{"formula": "WMoS4", "sg": "R3m", "case": "As substituting for S (site 3 of 4), under +1% of biaxial strain in the (0001) plane, 1 in 16", "xc": "PBE+D3(BJ)", "cell parameter a [angstrom]": 3.185, "c-axis length [angstrom]": 35.30, "doped-site bond distance d_avg, averaged over the 3 nearest neighbours [angstrom]": 2.536, "ΔV_atom/V_atom [%]": -1.624}
{"formula": "MoPt", "sg": "Pmma", "case": "(001) surface, 4.9 Å film", "xc": "PBE", "DOS within ~0.2 eV of EF [states/eV per atom]": 0.901}
{"formula": "AgAl", "sg": "P-3m1", "xc": "PBE", "formation enthalpy [eV atom⁻¹]": -0.02}
{"formula": "Ca3Ga8", "sg": "C2/m", "case": "substitutional Pb impurity at the Ga site (PbGa) (site 2 of 4), 1/24 substitution", "xc": "LDA", "remark": "doubtful: it includes the strain energy of another functional's geometry", "ΔE_sub [eV]": 0.58}
{"formula": "ZrTaN2", "sg": "P-6m2", "case": "(11-20) surface, 4.6 Å film", "xc": "PBE", "workfunction [eV]": 3.78}
{"formula": "cobalt monoboride(001) surface", "sg": "Pnma", "case": "film 5.9 angstroms in thickness", "xc": "MACE-MPA-0 (machine-learned potential)", "specific surface energy [J/m2]": 2.54}
{"formula": "Mg2Ge3O8", "sg": "C2/m", "case": "(100) surface, 9.7 Å film", "xc": "r2SCAN", "conduction band minimum below the vacuum level [eV]": 1.68}
{"formula": "MoSi2-type AlAu2(001) surface", "case": "film 17.5 angstroms in thickness", "xc": "EAM (force field)", "specific surface energy [J/m2]": 1.40}
{"formula": "strontium lanthanum gallate", "sg": "I4mm", "case": "substitutional Si impurity at the Ga site (SiGa), 1/5 substitution", "xc": "revTPSS", "calculated largest gap near EF [eV]": 3.214, "calculated occupied-unoccupied gap [eV]": 0.000}
{"formula": "MoSi6W2", "sg": "C222", "case": "substitutional vanadium impurity at the Mo site, 1/4 substitution", "xc": "LDA", "cell parameter a [angstrom]": 4.554, "b [angstrom]": 7.902, "c-axis length [angstrom]": 6.514, "doped-site bond distance d_avg, averaged over the 10 nearest neighbours [angstrom]": 2.561, "ΔV_atom/V_atom [%]": -0.486}
{"formula": "CoFe2Pd(110) surface", "sg": "P4/mmm", "case": "film 5.8 angstroms in thickness", "xc": "PBE", "specific surface energy [J/m2]": 1.95}
{"formula": "Hf2TiC3", "sg": "P2/m", "xc": "r2SCAN", "DOS within ~0.4 eV of EF [states/eV per atom]": 0.134}
{"formula": "B2ScV", "sg": "Pmn21", "xc": "PBEsol", "DOS within ~0.2 eV of EF [states/eV per atom]": 0.661}
{"formula": "Al2SSe", "sg": "P-6m2", "case": "neutral Al vacancy (VAl) (next to 1 Al and 3 Se), 32-atom supercell", "xc": "HSE06", "remark": "doubtful", "calculated largest gap near EF [eV]": 1.103, "net μ_spin per cell [μB]": 0.500, "max. atomic spin moment ms [μB]": 0.024}
{"formula": "MgSnN2", "sg": "P-6m2", "case": "S substituting for N (next to 3 Mg and 2 Sn), 1 in 16", "xc": "SCAN", "DOS within ~0.4 eV of EF [states/eV per atom]": 0.045}
{"formula": "Sr2H3I", "sg": "P-3m1", "case": "Te substituting for I, 1 in 4", "xc": "r2SCAN", "remark": "doubtful: the moment doesn't fit the electron count, so bands are partly filled on this k-mesh", "net μ_spin per cell [μB]": 0.555, "max. atomic spin moment ms [μB]": 0.028}
{"formula": "hcp titanium(11-20) surface", "case": "film 8.7 angstroms in thickness", "xc": "PBE", "remark": "doubtful", "DOS within ~0.2 eV of EF [states/eV per atom]": 1.026}
{"formula": "hexagonal close-packed ruthenium", "case": "neutral H interstitial (H_i), 36-site supercell, all Δμ = 0 relative to the elemental phases", "xc": "PBE", "defect formation enthalpy ΔHf [eV]": 0.29}
{"formula": "AsMoP(010) surface", "sg": "Cmc21", "case": "film 11.6 angstroms in thickness", "xc": "PBE", "specific surface energy [J/m2]": 0.95}
{"formula": "CrB-type calcium monosilicide(001) surface", "case": "film 9.7 angstroms in thickness", "xc": "PBEsol", "remark": "doubtful", "DOS within ~0.2 eV of EF [states/eV per atom]": 0.251}
{"formula": "Ba2Hf2O9SrTi", "sg": "Cmmm", "xc": "r2SCAN", "remark": "doubtful: the cell and its end members may not have kept one structure", "enthalpy of mixing ΔH_mix from the Cmmm end members Ba2SrTi3O9 and Ba2SrHf3O9 [meV atom⁻¹]": 4.801}
{"formula": "auricupride (AuCu3)", "case": "neutral H interstitial (H_i), 32-atom supercell", "xc": "PBEsol", "DOS within ~0.4 eV of EF [states/eV per atom]": 0.293}
{"formula": "Hf3Sb", "sg": "P63/mmc", "xc": "LDA", "remark": "doubtful: it includes the strain energy of another functional's geometry", "formation enthalpy [eV atom⁻¹]": -0.27}
{"formula": "Ti3V2Si3", "sg": "P63/mcm", "case": "Cr substituting for V, 1 in 8", "xc": "PBEsol", "DOS within ~0.4 eV of EF [states/eV per atom]": 0.692}